Simulation summary

Q: What does DFT-r2SCAN give for platinum on the aluminum sublattice at the γ$_{us}$ configuration for (111) slip by 1/6[11$\bar{2}$] in aluminum (Al) (No. 225)?
A: The shortest interatomic distance from Pt at the site adjacent to the fault plane (closest site) is 2.657 Å, the distance between Pt and its closest neighboring atom, far from the fault is 2.782 Å and the defect relaxation volume away from the fault, in the bulk-like region is -4.7 Å³.